low-density a-InGaZnO4 (ρ = 4.75 g/cm³), Ga atom (bonded to 4 O; 3.58 Å from the defect) at an O vacancy (charge +2; the missing O was bonded to 2 In and 1 Zn; nearest metals In at 2.5 Å, Zn at 2.6 Å, In at 2.7 Å, Ga at 3.3 Å and Ga at 3.6 Å) by LAK on r2SCAN geometries (remark: such values missed their lab check; a learned potential made the glass; the structure isn't a minimum in HSE06; includes a lasting rearrangement of the glass) => ⁷¹Ga C_Q -22.5 MHz